Task: estimate the HSE06 result for a complex of H at an interstitial site and a Ga dopant on a Hf site in HfZrO4 (Pc, #7) (modeled as an ordered alloy).
Answer: metastable transition level above valence band (0/-1) 5.20 eV, metastable transition level below conduction band (0/-1) 0.38 eV, metastable transition level above valence band (-1/-2) 3.41 eV and metastable transition level below conduction band (-1/-2) 2.17 eV